With r2SCAN meta-GGA, we obtain for Ba2Ge (space group Pnma) a magnetic moment of 0.00 μB/atom.